DFT results

crystal & symmetry & case & theory & remark & result \\
\hline
glassy InGaZnO$_4$ & - & reaction Zn-O + H2 → Zn-H + H-O of one molecule with one Zn-O bond, at one 1.99 Å bond picked for a low product, with the attacked Zn bonded to 4 O, and the leaving O to 1 Ga, 1 Zn and 1 In at angles of 100° and 116° to the bond & r2SCAN+rVV10 & barely checked against measurements; a learned potential made the glass; other bonds change too; probably about 0.2 eV too low, to judge by coupled cluster on molecules; the search is unsure in glasses with a metal; reducing the cations instead may be far more favourable; includes a lasting rearrangement of the glass & transition-state energy (relative to the free gas and the empty glass) 1.25 eV \\
β-silicon nitride & P6$_3$/m & C-for-Si substitution adjacent to a C-for-Si substitution, spin magnetic moments of 0 and 1 μB in charge states -2 and -3, respectively, metastable in charge state -2 & hybrid DFT (HSE06) & it has rearranged away from the named sites; one charge is never the lowest (negative U); such energies were too low in their lab check & vertical emission energy if radiative (electron capture at charge -2) 0.19 eV; vertical photoionization energy (electron release from charge -3) 3.89 eV; vertical emission energy if radiative (hole capture at charge -3) 1.88 eV; vertical photoionization energy (hole release from charge -2) 5.58 eV \\
the gas-phase ligand exchange ZrF4 + SiH2Cl2 → ZrHF3 + SiHCl2F & - & - & PW6B95-D3(BJ)//ωB97X-D3(BJ) & not checked against measurements & transition-state enthalpy at 298 K (relative to the separated reactants, singlet path, step 1 of 2) 61.2 kJ/mol \\
clean zincblende ZnS(110) & - & etch step (*F)(*S)(*SH)ZnF → the surface without it + ZnF2(g) (ZnF2 leaving; once the site has reacted with 2 HF), surface area of 1.22 nm² per cell & r2SCAN+rVV10 & - & zero-point correction to the reaction energy (to the separated products) -0.01 eV \\
the gas-phase ligand exchange WOF4 + SiCl(CH3)3 → WOClF3 + SiF(CH3)3 & - & - & ωB97M-V//ωB97X-D3(BJ) & not checked against measurements & reaction enthalpy at 298 K -11.9 kJ/mol; Gibbs energy of reaction at 100 °C and 1 bar -16.5 kJ/mol; Gibbs energy of reaction at 200 °C and 1 bar -17.6 kJ/mol; Gibbs energy of reaction at 300 °C and 1 bar -18.7 kJ/mol; Gibbs energy of reaction at 400 °C and 1 bar -19.8 kJ/mol \\
diamond cubic Si & Fd-3m & S on Si's site, charge +1, spin 1/2, about Td symmetry, nucleus: Si with 4 Si at 2.34 to 2.37 Å, 2.34 Å from the atom with the most spin, mean of 12 alike & r2SCAN on HSE06 geometries & - & net spin on the atom (in its Voronoi cell) 0.007 electrons \\
TaN & P-62m & Ge migration by the interstitial mechanism & RPBE on r2SCAN geometries & not checked against measurements; may not be converged with the cell's size & solution energy at the highest saddle (against bulk Ge) 10.94 eV \\
α-aluminium oxide & - & Hf-for-Al substitution adjacent to a La-for-Al substitution, charge +2, spin 1/2, about C1 symmetry, nucleus: Al with 6 O at 1.78 to 2.03 Å, 1.97 Å from the atom with the most spin & DD-PBE0 on HSE06 geometries & - & quadrupole coupling eQVzz/h of ²⁷Al 5.39 MHz; net spin on the atom (in its Voronoi cell) -0.008 electrons \\
reaction (CH$_3$)$_3$CNH$_2$* → CH$_3$C(CH$_2$)(CH$_3$)NH$_2$* + H* on Rh(111) precovered with 1.3 hfac per nm² & - & 1.57 nm² cell, hfac: hexafluoroacetylacetonate & harmonic transition-state theory on r2SCAN+rVV10//rev-vdW-DF2 & the same calculation in rev-vdW-DF2 missed its lab check on clean surfaces' barriers; the slab's lower magnetic state isn't used; may be too fast, as any rise to the separated fragments isn't counted & log10 of the forward rate constant in s⁻¹ (200 °C) 7.8; log10 of the forward rate constant in s⁻¹ (300 °C) 8.7; log10 of the forward rate constant in s⁻¹ (400 °C) 9.4 \\
monoclinic HfO2 & P21/c & Os on Hf's site, charge +1, spin 3/2, about C1 symmetry, nucleus: O with 3 Hf at 2.06 to 2.13 Å, 2.77 Å from the atom with the most spin & DD-PBE0 on HSE06 geometries & - & isotropic ¹⁷O hyperfine coupling a -4.33 MHz; axial ¹⁷O hyperfine coupling b (A∥ = a + 2b) -1.99 MHz; quadrupole coupling eQVzz/h of ¹⁷O 1.73 MHz; net spin on the atom (in its Voronoi cell) 0.035 electrons \\
bare β-Mo2N(001) & - & recoil ejection of Mo from the surface, kick along the outward normal to the Mo atom, which has 2 Mo-N bonds to the surface and lies 0.43 Å below the highest atom, 1.44 nm² cell at 0 K & r2SCAN molecular dynamics & not checked against measurements; from the kinematics of one elastic head-on hit from behind, so not a sputtering threshold & minimum He ion energy to give the threshold recoil 49.6 eV; minimum Ne ion energy to give the threshold recoil 13.3 eV; minimum Ar ion energy to give the threshold recoil 9.19 eV; minimum Kr ion energy to give the threshold recoil 7.67 eV; minimum Xe ion energy to give the threshold recoil 7.82 eV; minimum electron energy to give the threshold recoil 265 keV \\
orthorhombic titanium disilicide & Cmcm & Ru diffusing by the vacancy mechanism, Ti-site substitution plus Ti vacancy, a < c < b cell convention, element-rich limits at the elemental phases or spontaneous vacancy onset, ignoring other compounds & DFT (r2SCAN) & this method missed its lab check; an upper bound; diffusion in real samples may be far faster & activation energy of diffusion with equilibrium vacancies (Ti-rich) 6.92 eV; activation energy of diffusion with equilibrium vacancies (Si-rich) 5.51 eV \\
the reaction Si2H6* → 2 SiH3* on Co/Si-terminated CoSi(100) precovered with 1.3 iPr-amd per nm² & - & 1.56 nm² cell, iPr-amd: N,N'-diisopropylacetamidinate & rev-vdW-DF2 & this method missed its lab check on clean surfaces' barriers; the barrier may be too high, as the path starts above the reactants' lowest state & reverse activation barrier from the separately adsorbed products 1.77 eV; energy of the transition state relative to the gas-phase reactant -1.06 eV \\
polar orthorhombic (Pca21) ZrO2 with Ho on 6.25% of the cation sites and compensating vacancies on 1.56% of the O sites & - & stress-free, one quasi-random Zr30Ho2O63 cell & r2SCAN+rVV10 & - & mean Born effective charge of Ho 3.97 e; mean Born effective charge of Zr 5.34 e; mean Born effective charge of O -2.67 e \\
zinc-blende gallium(III) arsenide & - & As on the Ga site adjacent to an O-for-As substitution, charge -1, atom: Ga with 1 O at 1.89 Å and 3 As at 2.44 to 2.56 Å, 1.9 Å from the defect & DFT (r2SCAN) & - & Bader charge of Ga (ground state) 0.96 e; change in the Bader charge of Ga (from the perfect crystal) 0.29 e \\
Zn2SnO4 (P4122) with Al on 6.25% of the Zn sites (1.5×10²¹ cm⁻³) & - & periodic array of neutral dopants, site beside 6 O, at the undoped r2SCAN lattice, site symmetry 2, no spin-orbit coupling & HSE06 on r2SCAN geometries & this method missed its lab check & calculated change in the band gap (undoped host with as many electrons in jellium) -0.165 eV; rise of the absorption edge (undoped host with as many electrons in jellium) 1.274 eV; optical effective mass (undoped host with as many electrons in jellium) 0.440 m_e; unscreened plasma energy (undoped host with as many electrons in jellium) 2.20 eV \\
the reaction SiH3N(CH3)2* → N(CH3)2* + SiH3* on Ni/Si-terminated NiSi(111) precovered with 1.3 iPr-amd per nm² & - & 1.54 nm² cell, iPr-amd: N,N'-diisopropylacetamidinate & rev-vdW-DF2 & this method missed its lab check on clean surfaces' barriers; an adsorbed state may be short-lived; only an estimate, as no saddle converged & activation barrier from the adsorbed reactant 0.19 eV \\
monoclinic gallia & - & Be-for-Ga substitution adjacent to a S-for-O substitution, charge 0, spin 1/2, on the Ga site with 4 O at a mean 1.84 Å and the O site with 3 Ga at a mean 1.91 Å, about Cs symmetry, nucleus: O with 4 Ga at 1.87 to 2.09 Å, 2.99 Å from the atom with the most spin, mean of 2 alike & hybrid DFT (HSE06) & this charge is never the stable one & isotropic ¹⁷O hyperfine coupling a -3.03 MHz; axial ¹⁷O hyperfine coupling b (A∥ = a + 2b) -2.99 MHz; quadrupole coupling eQVzz/h of ¹⁷O -2.60 MHz; field-gradient asymmetry η 0.16; net spin on the atom (in its Voronoi cell) 0.017 electrons; net p spin on the atom (in its PAW sphere) 0.013 electrons \\
vacancy-compensated Er-doped Pca2₁ HfO$_2$, Er on 6.25% of cation sites and vacancies on 1.56% of O sites & - & 0% biaxially strained (111) film, disorder represented by a single Hf$_{30}$Er$_2$O$_{63}$ SQS, concerted polarization flip, polar and spacer layers exchanging roles & DFT (LDA) & the same calculation in r2SCAN+rVV10 missed its lab check; real films switch at far lower fields & intrinsic coercive field from the path's steepest slope (forward) 14.1 MV/cm; intrinsic coercive field from the path's steepest slope (backward) 11.6 MV/cm \\
non-crystalline In–Ga–Zn oxide with [In]:[Ga]:[Zn] = 1:3:6 & - & In atom (bonded to 6 O; 3.37 Å from the defect) at interstitial H (charge +1; as a hydroxyl; nearest metals Ga at 2.4 Å, Ga at 2.5 Å, Zn at 2.8 Å, In at 3.4 Å and Zn at 3.5 Å) & DFT (r2SCAN) & such values missed their lab check, which had only other elements; a learned potential made the glass & quadrupole coupling C_Q of ¹¹⁵In 105 MHz; field-gradient asymmetry η 0.65 \\
bixbyite indium sesquioxide & Ia$\bar{3}$ & W-for-In substitution adjacent to the O self-interstitial, charge +3, C1 symmetry, local vibrational mode: the only one found about its light atoms, mainly a stretch of O-O & RPBE at r2SCAN's lattice & its lab check passed, but had no case like this & harmonic wavenumber 886 cm-1 \\
Ti5Si3 & P63/mcm & In migration by the vacancy mechanism, on Ti's site, paired with a vacancy of Ti & optB86b-vdW on r2SCAN geometries & the same calculation in r2SCAN missed its lab check; an upper bound & activation energy of diffusion at a fixed vacancy concentration 2.35 eV \\
4H-SiC(0001) with one OH on every top-layer Si atom & - & ordered monolayer of the aminosilane C6H17NSi (O-H* + R-SiMe2(NMe2) → O-SiMe2R* + HNMe2, R = ethyl), areal density 3.05 nm⁻², 1-molecule supercell & optB88-vdW on rev-vdW-DF2 geometries & this kind of calculation missed its lab check; on the hexagonally stacked one of this polytype's two terraces; such changes were mostly too negative; the uncoated slab has two close forms, which differ in work function & change in work function on coating (the step in the vacuum level, with no band bending) -0.09 eV \\
one Ta adatom at the A step of Os(0001), the step with a square microfacet & - & - & transition-state theory on r2SCAN+rVV10 & this method missed its lab check on barriers & rate per path of descending the step by a hop (25 °C) 8.1e-10 s⁻¹; rate per path of descending the step by a hop (100 °C) 1.7e-05 s⁻¹; rate per path of descending the step by a hop (250 °C) 1.4 s⁻¹; rate per path of descending the step by a hop (400 °C) 760 s⁻¹ \\